One H2 molecule in amorphous phase of TiO2 was studied in rev-vdW-DF2 on r2SCAN+rVV10 geometries (remark: not checked against measurements; a learned potential made the glass; for the intact gas, which may also react with the glass; in some cells a lower path may be missing), where its barrier to permeation (highest point of the easiest path through the glass, relative to the free gas, median over 5 cells) equals 1.49 eV and its barrier to diffusion (highest point of the easiest path through the glass, relative to the lowest site, median over 5 cells) equals 1.28 eV.